Computed values

hcp Ru(0001) roughened by 0.5 monolayer of its own atoms on random lattice sites and then under a thin melt-quenched RuO2 layer, layer of 41 atoms per nm², mean of 2 samples, 101 Å² surface cell by DFT-r2SCAN (remark: not checked against measurements; a learned potential made the layer) → fraction of reflected electrons that keep their in-plane wavevector 0.18, fraction of electrons reflected into another band 0.65